Relaxed structures from a DFT study of these cases:
- the reaction Ga(tfac)2* + F* + Htfac(g) → Ga(tfac)3* + HF(g) (tfac = trifluoroacetylacetonate) at a top Ga atom (originally bonded to 5 F) on GaF3(01-12) at its fivefold site
- the reaction Ga(tfac)3* → Ga vacancy + Ga(tfac)3(g) (tfac = trifluoroacetylacetonate) at a top Ga atom (originally bonded to 5 F) on GaF3(01-12) at its fivefold site
- the reaction Ga* + 3 F* → Ga vacancy + GaF3(g) at a top Ga atom (originally bonded to 5 F) on GaF3(01-12) at its fivefold site
- the reaction Ga* + 3 F* + 3 Htfac(g) → Ga vacancy + Ga(tfac)3(g) + 3 HF(g) (tfac = trifluoroacetylacetonate) at a top Ga atom (originally bonded to 5 F) on GaF3(01-12) at its fivefold site
- the vacancy left by removing a top Ga atom (originally bonded to 5 F) and 3 F on GaF3(01-12) at its fivefold site
- the etch reaction GaF3(s) + 3 Htfac(g) → Ga(tfac)3(g) + 3 HF(g) (tfac = trifluoroacetylacetonate) of bulk GaF3 (R-3c)
- a top Ga atom (originally bonded to 5 F) carrying 2 tfac (the surface has 2 F fewer; tfac = trifluoroacetylacetonate) on GaF3(01-12) at its fivefold site
- a top Ga atom (originally bonded to 5 F) carrying 3 tfac (the surface has 3 F fewer; tfac = trifluoroacetylacetonate) on GaF3(01-12) at its fivefold site

They can include metastable forms and reference structures, such as a clean host or a free molecule. Learned potentials proposed many of the starting structures, and made any amorphous part.

A slab (C15F150Ga48H12O6), relaxed in r2SCAN+rVV10 with the first 56 atoms held:
231
Lattice="14.2072 0 0 0.9766 14.1736 0 0 0 30" pbc="T T F"
F 6.819 0.623 6
F 13.922 0.623 6
F 3.511 4.167 6.001
F 10.614 4.166 6
F 7.306 7.71 6
F 14.411 7.71 6
F 3.999 11.253 6
F 11.103 11.253 6
F 2.131 0.551 7.268
F 9.235 0.551 7.268
F 4.355 1.89 7.332
F 11.459 1.89 7.331
F 5.927 4.095 7.269
F 13.031 4.095 7.268
F 1.047 5.433 7.332
F 8.151 5.433 7.331
F 2.62 7.638 7.269
F 9.723 7.638 7.268
F 4.843 8.977 7.332
F 11.947 8.977 7.331
F 6.415 11.182 7.269
F 13.519 11.181 7.269
F 1.536 12.52 7.332
F 8.639 12.52 7.331
Ga 0.254 0.226 7.605
Ga 7.357 0.226 7.605
Ga 4.05 3.77 7.606
Ga 11.153 3.77 7.605
Ga 0.742 7.313 7.606
Ga 7.846 7.313 7.605
Ga 4.538 10.857 7.606
Ga 11.642 10.857 7.605
Ga 3.792 0.278 8.02
Ga 10.896 0.278 8.02
Ga 0.484 3.821 8.02
Ga 7.588 3.821 8.02
Ga 4.28 7.365 8.02
Ga 11.384 7.365 8.02
Ga 0.973 10.908 8.02
Ga 8.076 10.908 8.02
F 7.137 2.047 8.249
F 14.241 2.047 8.249
F 2.252 3.317 8.225
F 9.355 3.317 8.225
F 3.829 5.591 8.25
F 10.933 5.591 8.249
F 6.048 6.86 8.226
F 13.151 6.86 8.225
F 7.626 9.134 8.249
F 14.729 9.134 8.25
F 2.74 10.403 8.226
F 9.844 10.403 8.225
F 4.318 12.678 8.249
F 11.421 12.678 8.249
F 6.536 13.947 8.225
F 13.639 13.947 8.225
F 4.579 3.443 9.467
F 11.672 3.419 9.457
F 1.233 7.03 9.504
F 8.349 6.969 9.453
F 5.086 10.533 9.459
F 12.132 10.56 9.497
F 1.773 14.095 9.462
F 8.857 14.076 9.473
F 3.439 0.882 9.718
F 10.52 0.853 9.722
F 7.213 4.414 9.715
F 14.302 4.404 9.705
F 3.921 7.973 9.709
F 10.945 7.967 9.684
F 7.724 11.521 9.713
F 14.825 11.543 9.699
F 11.89 5.754 10.837
F 13.304 7.966 10.755
F 1.574 9.361 10.79
F 2.99 11.554 10.84
F 5.784 0.891 10.881
F 12.876 0.875 10.854
F 8.122 2.233 10.89
F 1.019 2.258 10.921
F 2.474 4.42 10.857
F 9.562 4.404 10.854
F 4.833 5.78 10.9
F 6.235 7.947 10.861
F 8.591 9.322 10.874
F 10.074 11.52 10.942
F 5.327 12.882 10.887
F 12.397 12.856 10.942
Ga 0.476 0.46 11.211
Ga 7.585 0.457 11.225
Ga 4.269 4.014 11.213
Ga 11.373 3.988 11.202
Ga 8.046 7.541 11.19
Ga 4.764 11.1 11.201
Ga 0.922 7.62 11.311
Ga 11.884 11.065 11.301
Ga 11.624 7.543 11.414
Ga 4.039 0.476 11.49
Ga 11.14 0.457 11.489
Ga 7.825 4.008 11.479
Ga 0.712 4.053 11.473
Ga 4.48 7.56 11.488
Ga 1.238 11.073 11.456
Ga 8.32 11.101 11.471
F 2.235 0.066 11.839
F 10.84 2.288 11.844
F 6.019 3.586 11.834
F 13.112 3.581 11.836
F 14.59 5.838 11.809
F 2.723 7.114 11.829
F 9.792 7.102 11.763
F 11.295 9.344 11.829
F 13.647 10.641 11.792
F 6.512 10.692 11.83
F 0.944 12.921 11.823
F 9.323 0.061 11.865
F 3.756 2.306 11.867
F 7.533 5.831 11.857
F 4.254 9.4 11.864
F 8.024 12.932 11.861
F 14.754 8.227 12.924
F 0.096 1.094 12.975
F 7.211 1.106 13.01
F 10.966 4.62 12.982
F 3.909 4.659 13.005
F 7.588 8.174 12.951
F 4.438 11.747 12.99
F 11.603 11.609 13.11
F 8.392 3.674 13.246
F 12.135 7.083 13.176
F 8.816 10.742 13.237
F 1.873 10.787 13.182
F 4.602 0.147 13.26
F 11.68 0.162 13.255
F 1.299 3.857 13.256
F 4.974 7.236 13.297
F 9.977 8.171 14.093
F 12.444 9.348 14.283
F 13.957 11.651 14.33
F 2.518 1.005 14.431
F 6.295 4.54 14.381
F 13.352 4.529 14.397
F 9.582 1.019 14.543
F 8.708 5.997 14.512
F 6.778 11.612 14.539
F 2.075 13.055 14.49
F 9.113 13.067 14.54
Ga 0.703 0.668 14.64
F 11.926 2.429 14.552
F 4.809 2.46 14.596
Ga 8.247 7.778 14.594
F 5.365 9.485 14.608
Ga 7.776 0.701 14.69
Ga 11.557 4.227 14.653
Ga 4.48 4.255 14.678
Ga 4.963 11.31 14.666
Ga 11.656 7.792 14.867
Ga 12.222 11.191 14.858
F 1.027 6.262 14.993
F 2.963 7.878 14.982
Ga 1.457 11.196 15.022
Ga 4.266 0.648 15.118
Ga 11.406 0.624 15.117
Ga 8.066 4.224 15.08
Ga 0.914 4.389 15.071
Ga 8.615 11.273 15.076
Ga 4.799 7.709 15.161
F 0.602 2.381 15.311
F 1.026 9.381 15.287
F 10.417 10.805 15.309
F 6.132 0.27 15.424
F 13.28 0.258 15.406
F 9.932 3.851 15.432
F 2.768 3.999 15.393
F 11.539 5.939 15.391
F 6.657 7.292 15.382
F 8.148 9.401 15.439
F 3.351 10.811 15.37
F 11.925 12.984 15.405
F 7.623 2.38 15.453
F 4.824 12.969 15.467
F 4.503 5.849 15.577
Ga 1.509 7.798 16.267
F 11.028 8.191 16.452
O 12.869 10.461 16.477
F 3.861 1.174 16.74
F 7.659 4.791 16.681
F 1.254 11.814 16.657
F 11.111 1.149 16.767
O 14.486 4.369 16.817
F 8.291 11.715 16.751
O 13.911 7.778 16.934
O 4.566 8.238 16.918
O 2.288 6.334 17.26
H 6.954 9.99 17.486
O 1.984 9.082 17.695
C 5.017 9.114 17.738
C 12.426 10.377 17.655
H 6.957 8.239 17.782
H 10.53 11.296 17.806
C 0.794 3.824 17.858
H 11.881 12.42 17.876
H 13.337 2.486 17.954
C 6.474 9.179 18.043
C 13.449 8.136 18.093
H 0.722 1.75 18.219
C 2.56 5.523 18.187
C 11.541 11.438 18.206
C 2.737 9.855 18.337
C 14.309 2.631 18.421
F 4.903 5.8 18.392
C 4.127 9.962 18.389
C 1.939 4.32 18.49
C 12.763 9.26 18.461
F 13.313 5.876 18.795
C 3.756 5.921 19.078
H 6.628 9.397 19.099
H 4.533 10.683 19.083
C 13.652 7.103 19.213
F 14.927 10.872 19.167
H 2.312 3.77 19.34
H 11.489 11.398 19.291
C 2.024 10.759 19.373
F 2.555 11.988 19.412
H 14.21 2.701 19.505
F 3.642 7.194 19.478
H 12.414 9.294 19.48
F 0.741 7.071 19.586
F 3.862 5.163 20.177
F 12.939 7.356 20.317
F 2.193 10.208 20.598

A slab (C15F150Ga48H12O6), relaxed in r2SCAN+rVV10 with the first 56 atoms held:
231
Lattice="14.2072 0 0 0.9766 14.1736 0 0 0 30" pbc="T T F"
F 6.819 0.623 6
F 13.922 0.623 6
F 3.511 4.167 6.001
F 10.614 4.166 6
F 7.306 7.71 6
F 14.411 7.71 6
F 3.999 11.253 6
F 11.103 11.253 6
F 2.131 0.551 7.268
F 9.235 0.551 7.268
F 4.355 1.89 7.332
F 11.459 1.89 7.331
F 5.927 4.095 7.269
F 13.031 4.095 7.268
F 1.047 5.433 7.332
F 8.151 5.433 7.331
F 2.62 7.638 7.269
F 9.723 7.638 7.268
F 4.843 8.977 7.332
F 11.947 8.977 7.331
F 6.415 11.182 7.269
F 13.519 11.181 7.269
F 1.536 12.52 7.332
F 8.639 12.52 7.331
Ga 0.254 0.226 7.605
Ga 7.357 0.226 7.605
Ga 4.05 3.77 7.606
Ga 11.153 3.77 7.605
Ga 0.742 7.313 7.606
Ga 7.846 7.313 7.605
Ga 4.538 10.857 7.606
Ga 11.642 10.857 7.605
Ga 3.792 0.278 8.02
Ga 10.896 0.278 8.02
Ga 0.484 3.821 8.02
Ga 7.588 3.821 8.02
Ga 4.28 7.365 8.02
Ga 11.384 7.365 8.02
Ga 0.973 10.908 8.02
Ga 8.076 10.908 8.02
F 7.137 2.047 8.249
F 14.241 2.047 8.249
F 2.252 3.317 8.225
F 9.355 3.317 8.225
F 3.829 5.591 8.25
F 10.933 5.591 8.249
F 6.048 6.86 8.226
F 13.151 6.86 8.225
F 7.626 9.134 8.249
F 14.729 9.134 8.25
F 2.74 10.403 8.226
F 9.844 10.403 8.225
F 4.318 12.678 8.249
F 11.421 12.678 8.249
F 6.536 13.947 8.225
F 13.639 13.947 8.225
F 4.6 3.44 9.457
F 11.641 3.463 9.514
F 1.238 7.016 9.498
F 8.34 6.982 9.473
F 5.072 10.537 9.464
F 12.132 10.554 9.485
F 1.78 14.074 9.452
F 8.852 14.073 9.471
F 3.432 0.883 9.715
F 10.512 0.866 9.711
F 7.245 4.414 9.724
F 14.286 4.464 9.675
F 10.959 7.928 9.703
F 3.948 7.976 9.711
F 7.708 11.513 9.714
F 14.807 11.57 9.683
F 1.571 9.371 10.738
F 12.885 0.87 10.836
F 1.034 2.243 10.81
F 2.495 4.417 10.8
F 13.325 7.943 10.776
F 5.776 0.885 10.883
F 8.118 2.23 10.887
F 11.904 5.744 10.916
F 4.851 5.784 10.919
F 6.241 7.957 10.943
F 8.583 9.327 10.868
F 10.051 11.53 10.917
F 2.973 11.563 10.857
F 5.303 12.88 10.899
F 12.396 12.854 10.893
F 9.594 4.425 10.977
Ga 0.475 0.468 11.188
Ga 7.586 0.453 11.224
Ga 4.286 4.016 11.196
Ga 8.068 7.542 11.225
Ga 4.754 11.096 11.208
Ga 11.403 3.987 11.333
Ga 0.935 7.611 11.292
Ga 11.859 11.075 11.282
Ga 0.732 4.035 11.38
Ga 1.212 11.067 11.415
Ga 11.136 0.449 11.461
Ga 4.033 0.479 11.48
Ga 7.838 4.008 11.494
Ga 11.63 7.544 11.454
Ga 4.479 7.566 11.503
Ga 8.312 11.096 11.481
F 9.324 0.043 11.85
F 2.221 0.097 11.843
F 13.185 3.532 11.816
F 6.019 3.59 11.838
F 2.724 7.08 11.778
F 9.803 7.134 11.84
F 11.278 9.362 11.797
F 13.631 10.648 11.77
F 6.496 10.689 11.836
F 0.944 12.928 11.823
F 3.758 2.309 11.853
F 10.846 2.258 11.858
F 0.465 5.798 11.872
F 7.529 5.833 11.867
F 4.221 9.405 11.862
F 8.009 12.928 11.855
F 0.669 8.292 12.894
F 7.199 1.084 13.005
F 0.123 1.199 12.959
F 3.89 4.633 12.996
F 7.704 8.201 12.988
F 4.406 11.713 13.011
F 1.404 3.602 13.115
F 11.559 11.66 13.068
F 11.733 0.112 13.196
F 8.356 3.623 13.246
F 11.192 4.499 13.164
F 12.167 7.149 13.178
F 1.822 10.755 13.177
F 4.533 0.115 13.264
F 8.807 10.747 13.253
F 4.818 7.294 13.353
F 12.352 9.469 14.222
F 13.95 11.68 14.242
F 2.179 13.196 14.221
F 6.309 4.543 14.426
F 9.598 1.029 14.471
F 2.503 1.127 14.518
F 4.917 2.391 14.491
F 12.024 2.356 14.465
F 13.547 4.541 14.475
F 8.666 5.952 14.489
F 6.722 11.574 14.515
F 9.121 13.051 14.522
Ga 0.711 0.769 14.619
Ga 4.531 4.176 14.631
F 10.085 8.08 14.551
Ga 7.801 0.68 14.678
Ga 8.286 7.753 14.655
Ga 4.919 11.302 14.702
F 5.207 9.477 14.795
Ga 12.148 11.212 14.823
Ga 1.488 11.562 14.838
Ga 1.074 4.103 14.858
Ga 11.422 0.64 15.021
Ga 11.713 4.154 14.98
Ga 12.025 7.772 14.989
Ga 4.312 0.64 15.112
Ga 8.112 4.195 15.083
F 13.935 7.628 15.143
Ga 8.569 11.258 15.105
F 1.542 5.811 15.164
F 6.59 7.265 15.24
Ga 4.64 7.688 15.237
F 2.797 8.01 15.208
F 13.352 0.229 15.347
F 3.212 10.888 15.315
F 11.919 13.001 15.306
F 6.148 0.208 15.392
F 2.863 3.683 15.351
F 9.91 3.768 15.358
F 11.52 5.97 15.374
F 10.379 10.839 15.384
F 7.622 2.342 15.468
F 0.562 2.442 15.517
F 4.347 5.787 15.499
F 8.072 9.404 15.47
F 4.766 12.979 15.47
Ga 1.15 7.359 16.326
O 13.013 10.687 16.427
F 1.276 12.129 16.476
F 11.149 0.974 16.715
F 3.966 1.208 16.728
F 7.672 4.766 16.693
F 11.744 8.239 16.673
F 8.204 11.796 16.734
O 12.28 3.78 16.752
O 0.986 9.139 16.966
O 4.973 7.981 17.064
O 14.058 6.144 17.184
O 2.541 6.821 17.501
C 13.05 11.07 17.628
F 1.763 4.15 17.827
H 11.038 11.748 17.761
H 12.253 13.018 17.843
F 9.878 2.959 17.913
C 11.924 4.192 17.909
H 7.358 6.588 17.999
C 5.356 7.169 17.973
C 0.955 9.85 18.039
F 3.303 9.969 18.131
C 3.21 5.996 18.186
C 13.343 6.246 18.227
C 12.02 11.996 18.168
H 7.113 8.333 18.268
C 14.143 10.672 18.446
C 4.552 6.125 18.479
C 6.735 7.34 18.503
C 12.375 5.287 18.604
H 13.036 8.27 18.617
C 10.923 3.285 18.665
C 2.427 4.821 18.791
C 2.226 9.819 18.905
F 11.549 2.169 19.062
C 13.502 7.421 19.123
H 5.005 5.424 19.164
H 14.556 7.639 19.282
H 11.997 11.979 19.255
F 3.201 3.95 19.431
H 14.252 11.174 19.395
H 11.924 5.45 19.568
H 6.791 7.139 19.572
F 2.361 8.646 19.565
F 1.509 5.281 19.66
F 10.439 3.878 19.777
F 2.242 10.785 19.83
H 13.014 7.273 20.082

A slab (C15F150Ga48H12O6), relaxed in r2SCAN+rVV10 with the first 56 atoms held:
231
Lattice="14.2072 0 0 0.9766 14.1736 0 0 0 30" pbc="T T F"
F 6.819 0.623 6
F 13.922 0.623 6
F 3.511 4.167 6.001
F 10.614 4.166 6
F 7.306 7.71 6
F 14.411 7.71 6
F 3.999 11.253 6
F 11.103 11.253 6
F 2.131 0.551 7.268
F 9.235 0.551 7.268
F 4.355 1.89 7.332
F 11.459 1.89 7.331
F 5.927 4.095 7.269
F 13.031 4.095 7.268
F 1.047 5.433 7.332
F 8.151 5.433 7.331
F 2.62 7.638 7.269
F 9.723 7.638 7.268
F 4.843 8.977 7.332
F 11.947 8.977 7.331
F 6.415 11.182 7.269
F 13.519 11.181 7.269
F 1.536 12.52 7.332
F 8.639 12.52 7.331
Ga 0.254 0.226 7.605
Ga 7.357 0.226 7.605
Ga 4.05 3.77 7.606
Ga 11.153 3.77 7.605
Ga 0.742 7.313 7.606
Ga 7.846 7.313 7.605
Ga 4.538 10.857 7.606
Ga 11.642 10.857 7.605
Ga 3.792 0.278 8.02
Ga 10.896 0.278 8.02
Ga 0.484 3.821 8.02
Ga 7.588 3.821 8.02
Ga 4.28 7.365 8.02
Ga 11.384 7.365 8.02
Ga 0.973 10.908 8.02
Ga 8.076 10.908 8.02
F 7.137 2.047 8.249
F 14.241 2.047 8.249
F 2.252 3.317 8.225
F 9.355 3.317 8.225
F 3.829 5.591 8.25
F 10.933 5.591 8.249
F 6.048 6.86 8.226
F 13.151 6.86 8.225
F 7.626 9.134 8.249
F 14.729 9.134 8.25
F 2.74 10.403 8.226
F 9.844 10.403 8.225
F 4.318 12.678 8.249
F 11.421 12.678 8.249
F 6.536 13.947 8.225
F 13.639 13.947 8.225
F 4.594 3.439 9.46
F 11.645 3.473 9.507
F 1.232 7.029 9.507
F 8.362 6.979 9.46
F 5.069 10.531 9.464
F 12.158 10.528 9.456
F 1.772 14.071 9.455
F 8.855 14.075 9.469
F 3.433 0.876 9.717
F 10.519 0.873 9.712
F 7.246 4.425 9.718
F 14.316 4.409 9.702
F 3.924 7.975 9.708
F 10.947 7.968 9.691
F 7.689 11.52 9.705
F 14.798 11.531 9.699
F 12.88 0.864 10.846
F 2.494 4.412 10.832
F 13.314 7.986 10.761
F 1.532 9.354 10.807
F 10.04 11.519 10.842
F 5.779 0.879 10.876
F 1.042 2.228 10.885
F 8.128 2.239 10.883
F 9.594 4.439 10.948
F 4.845 5.78 10.888
F 11.9 5.781 10.918
F 6.241 7.957 10.867
F 8.586 9.334 10.867
F 2.96 11.528 10.859
F 5.309 12.868 10.891
F 12.394 12.873 10.865
Ga 0.479 0.449 11.2
Ga 7.586 0.466 11.221
Ga 4.283 4.009 11.207
Ga 8.054 7.55 11.196
Ga 4.746 11.09 11.208
Ga 11.852 11.098 11.198
Ga 11.403 4.003 11.314
Ga 0.924 7.59 11.321
Ga 11.63 7.578 11.423
Ga 4.034 0.468 11.487
Ga 11.139 0.47 11.479
Ga 0.739 4.023 11.457
Ga 7.842 4.017 11.487
Ga 4.489 7.552 11.484
Ga 1.201 11.065 11.456
Ga 8.301 11.109 11.461
F 2.232 0.048 11.836
F 9.324 0.047 11.838
F 13.161 3.533 11.821
F 6.031 3.589 11.825
F 0.411 5.808 11.82
F 2.731 7.108 11.825
F 9.804 7.17 11.827
F 11.297 9.402 11.823
F 6.498 10.692 11.834
F 13.587 10.698 11.819
F 0.938 12.907 11.828
F 3.766 2.297 11.861
F 10.837 2.278 11.861
F 7.537 5.849 11.856
F 4.243 9.389 11.866
F 8.025 12.932 11.853
F 14.769 8.189 12.945
F 0.096 1.053 12.966
F 7.202 1.096 13.003
F 3.938 4.653 12.992
F 7.614 8.215 12.953
F 4.378 11.72 12.998
F 11.442 11.757 12.962
F 11.143 4.574 13.118
F 11.669 0.112 13.241
F 1.371 3.739 13.201
F 8.375 3.66 13.241
F 12.204 7.28 13.191
F 1.763 10.729 13.209
F 8.831 10.768 13.233
F 4.578 0.104 13.254
F 4.985 7.246 13.295
F 10 8.263 14.275
F 6.316 4.544 14.415
F 13.489 4.645 14.386
F 12.44 9.565 14.402
F 13.847 11.649 14.412
F 2.487 0.934 14.468
F 9.576 1.02 14.466
F 4.886 2.399 14.513
F 11.984 2.422 14.473
F 8.693 6.023 14.451
F 6.731 11.62 14.463
F 2.001 12.979 14.539
F 9.113 13.073 14.539
Ga 0.667 0.599 14.635
Ga 8.238 7.788 14.596
F 5.341 9.493 14.65
Ga 12.045 11.372 14.634
Ga 7.777 0.718 14.691
Ga 4.521 4.204 14.655
Ga 4.914 11.304 14.677
Ga 11.714 4.244 14.907
F 1.469 6.067 14.922
Ga 11.726 7.883 14.897
Ga 1.004 4.25 15.022
F 2.975 7.992 14.98
Ga 1.377 11.067 15.036
Ga 4.277 0.636 15.1
Ga 11.4 0.713 15.087
Ga 8.121 4.229 15.078
Ga 8.546 11.3 15.07
Ga 4.8 7.685 15.162
F 0.54 2.344 15.255
F 2.872 3.767 15.349
F 11.379 6.105 15.278
F 0.839 9.251 15.331
F 6.135 0.242 15.411
F 13.244 0.236 15.415
F 9.927 3.832 15.354
F 6.654 7.284 15.378
F 8.104 9.428 15.427
F 3.28 10.795 15.368
F 10.41 10.885 15.358
F 11.905 13.011 15.435
F 7.627 2.38 15.469
F 4.43 5.831 15.532
F 4.805 12.953 15.49
Ga 1.546 7.638 16.215
O 13.951 6.972 16.594
F 11.534 8.437 16.55
F 3.889 1.192 16.718
F 11.018 1.174 16.726
O 12.297 4.106 16.689
F 7.713 4.842 16.666
F 1.056 11.66 16.653
F 8.157 11.739 16.721
O 0.813 4.407 16.861
O 4.599 8.163 16.931
O 2.389 6.499 17.538
H 6.918 9.976 17.522
H 1.784 1.81 17.612
O 1.941 9.077 17.555
H 14.227 2.054 17.681
C 13.33 7.004 17.721
C 12.093 4.731 17.778
C 4.995 9.065 17.751
C 1.214 3.807 17.906
H 6.949 8.234 17.87
H 13.707 9.067 18.035
C 0.973 2.355 18.114
C 6.442 9.171 18.093
C 12.486 5.98 18.219
F 10.151 3.475 18.26
C 2.679 9.817 18.251
C 4.069 9.9 18.366
C 2.43 5.812 18.603
C 13.529 8.171 18.62
C 11.312 3.855 18.785
C 1.908 4.559 18.87
F 12.039 2.761 19.064
H 6.568 9.423 19.145
H 4.446 10.618 19.081
F 14.839 10.75 19.125
F 2.382 12.027 19.111
H 1.011 2.097 19.17
H 12.105 6.213 19.202
H 14.412 8.005 19.247
C 1.952 10.766 19.244
F 4.498 6.725 19.346
H 12.673 8.312 19.276
C 3.246 6.462 19.739
H 2.138 4.103 19.819
F 11.054 4.471 19.951
F 2.669 7.627 20.095
F 2.244 10.381 20.509
F 3.319 5.705 20.839

A slab (C15F150Ga48H12O6), relaxed in r2SCAN+rVV10 with the first 56 atoms held:
231
Lattice="14.2072 0 0 0.9766 14.1736 0 0 0 30" pbc="T T F"
F 6.819 0.623 6
F 13.922 0.623 6
F 3.511 4.167 6.001
F 10.614 4.166 6
F 7.306 7.71 6
F 14.411 7.71 6
F 3.999 11.253 6
F 11.103 11.253 6
F 2.131 0.551 7.268
F 9.235 0.551 7.268
F 4.355 1.89 7.332
F 11.459 1.89 7.331
F 5.927 4.095 7.269
F 13.031 4.095 7.268
F 1.047 5.433 7.332
F 8.151 5.433 7.331
F 2.62 7.638 7.269
F 9.723 7.638 7.268
F 4.843 8.977 7.332
F 11.947 8.977 7.331
F 6.415 11.182 7.269
F 13.519 11.181 7.269
F 1.536 12.52 7.332
F 8.639 12.52 7.331
Ga 0.254 0.226 7.605
Ga 7.357 0.226 7.605
Ga 4.05 3.77 7.606
Ga 11.153 3.77 7.605
Ga 0.742 7.313 7.606
Ga 7.846 7.313 7.605
Ga 4.538 10.857 7.606
Ga 11.642 10.857 7.605
Ga 3.792 0.278 8.02
Ga 10.896 0.278 8.02
Ga 0.484 3.821 8.02
Ga 7.588 3.821 8.02
Ga 4.28 7.365 8.02
Ga 11.384 7.365 8.02
Ga 0.973 10.908 8.02
Ga 8.076 10.908 8.02
F 7.137 2.047 8.249
F 14.241 2.047 8.249
F 2.252 3.317 8.225
F 9.355 3.317 8.225
F 3.829 5.591 8.25
F 10.933 5.591 8.249
F 6.048 6.86 8.226
F 13.151 6.86 8.225
F 7.626 9.134 8.249
F 14.729 9.134 8.25
F 2.74 10.403 8.226
F 9.844 10.403 8.225
F 4.318 12.678 8.249
F 11.421 12.678 8.249
F 6.536 13.947 8.225
F 13.639 13.947 8.225
F 4.575 3.434 9.462
F 11.691 3.423 9.456
F 1.23 7.027 9.512
F 8.337 6.996 9.473
F 5.073 10.533 9.461
F 12.173 10.538 9.452
F 1.753 14.107 9.489
F 8.861 14.068 9.462
F 3.429 0.873 9.72
F 10.528 0.884 9.711
F 7.208 4.412 9.706
F 14.318 4.377 9.723
F 3.923 7.984 9.703
F 10.985 7.96 9.698
F 7.696 11.509 9.71
F 14.801 11.543 9.697
F 9.577 4.396 10.837
F 13.315 7.971 10.801
F 1.535 9.363 10.79
F 10.052 11.525 10.844
F 5.775 0.885 10.869
F 12.89 0.885 10.904
F 8.123 2.224 10.858
F 2.473 4.406 10.875
F 4.831 5.775 10.88
F 11.928 5.764 10.865
F 6.249 7.967 10.885
F 8.599 9.324 10.912
F 2.962 11.538 10.851
F 5.317 12.873 10.888
F 12.399 12.878 10.862
F 1.024 2.245 10.987
Ga 7.58 0.459 11.21
Ga 4.277 4.008 11.206
Ga 11.389 4.001 11.194
Ga 8.057 7.537 11.246
Ga 4.752 11.095 11.202
Ga 11.86 11.093 11.197
Ga 0.483 0.45 11.263
Ga 0.93 7.605 11.323
Ga 1.209 11.07 11.447
Ga 4.038 0.47 11.491
Ga 11.136 0.469 11.471
Ga 0.721 4.043 11.507
Ga 7.834 4 11.459
Ga 4.497 7.561 11.468
Ga 11.632 7.555 11.469
Ga 8.312 11.103 11.468
F 9.818 7.065 11.743
F 9.326 0.057 11.838
F 10.853 2.294 11.844
F 6.021 3.569 11.816
F 7.517 5.806 11.829
F 14.606 5.827 11.835
F 2.739 7.114 11.822
F 11.32 9.395 11.795
F 6.499 10.697 11.839
F 13.6 10.713 11.831
F 0.935 12.904 11.849
F 8.021 12.938 11.839
F 2.242 0.042 11.852
F 3.756 2.297 11.865
F 13.121 3.588 11.875
F 4.235 9.399 11.857
F 0.586 8.21 12.946
F 7.195 1.1 12.991
F 10.993 4.63 12.967
F 3.908 4.652 12.994
F 7.677 8.11 13.015
F 4.365 11.75 12.981
F 11.479 11.767 12.968
F 0.141 1.036 13.066
F 11.676 0.114 13.237
F 8.411 3.599 13.198
F 1.774 10.714 13.202
F 8.866 10.846 13.229
F 4.579 0.124 13.268
F 1.29 3.853 13.314
F 5.028 7.236 13.252
F 12.106 7.171 13.256
F 10.042 8.418 13.883
F 6.324 4.492 14.348
F 8.754 5.93 14.281
F 9.583 1.037 14.431
F 12.294 9.508 14.386
F 6.744 11.728 14.399
F 2.496 0.921 14.5
F 4.808 2.431 14.54
F 11.952 2.421 14.488
F 5.379 9.536 14.544
F 1.946 12.951 14.528
Ga 4.516 4.233 14.648
Ga 11.563 4.22 14.633
F 13.386 4.543 14.582
Ga 4.962 11.34 14.638
Ga 12.016 11.283 14.637
F 13.856 11.525 14.56
F 9.141 13.101 14.573
Ga 7.776 0.733 14.676
Ga 8.45 7.774 14.7
Ga 0.697 0.595 14.767
Ga 8.122 4.266 15.003
Ga 11.428 7.806 14.976
F 3.148 8.049 14.983
Ga 1.429 11.016 15.033
Ga 4.282 0.639 15.129
Ga 11.359 0.644 15.064
F 1.336 6.21 15.076
Ga 4.974 7.736 15.093
Ga 8.522 11.318 15.078
Ga 0.991 4.303 15.164
F 6.773 7.216 15.289
F 8.015 9.507 15.312
F 6.143 0.274 15.411
F 13.207 0.276 15.428
F 0.617 2.373 15.401
F 7.651 2.404 15.442
F 9.947 3.775 15.4
F 2.843 3.943 15.437
F 11.439 5.893 15.383
F 0.931 9.216 15.355
F 3.324 10.842 15.351
F 10.38 10.883 15.426
F 11.916 12.961 15.412
F 4.555 5.87 15.473
F 4.807 12.959 15.51
F 9.691 7.603 16.074
Ga 1.786 7.702 16.266
F 12.288 8.142 16.459
F 7.732 4.865 16.608
F 10.984 1.156 16.699
O 1.098 11.747 16.712
F 8.103 11.79 16.714
F 3.954 1.193 16.756
H 13.028 2.74 16.752
O 0.531 4.673 16.939
O 5.043 8.256 16.9
F 1.291 0.063 16.953
O 2.851 6.478 17.333
O 2.372 9.29 17.331
O 14.624 7.503 17.531
C 12.846 3.362 17.626
C 13.622 4.635 17.57
C 1.801 12.04 17.747
H 11.778 3.523 17.771
H 7.658 7.275 17.84
C 5.589 7.61 17.868
H 7.218 8.991 17.916
C 1.754 13.541 18.046
C 3.658 6.106 18.224
C 13.669 7.033 18.196
F 14.718 13.976 18.215
F 2.993 3.836 18.316
C 13.148 5.749 18.263
C 6.963 7.999 18.285
H 13.2 2.775 18.481
C 4.93 6.569 18.532
C 2.448 9.785 18.473
C 2.43 11.21 18.629
F 13.329 9.318 18.798
H 12.259 5.622 18.864
C 3.105 4.936 19.065
F 2.486 13.913 19.085
C 13.052 8.068 19.163
H 5.453 6.081 19.341
F 11.733 7.939 19.302
H 7.094 7.937 19.365
F 1.883 5.254 19.531
H 2.151 7.954 19.529
H 2.814 11.634 19.546
C 2.579 8.939 19.696
H 3.642 8.816 19.927
F 3.872 4.639 20.123
F 13.609 7.878 20.388
H 2.103 9.412 20.554
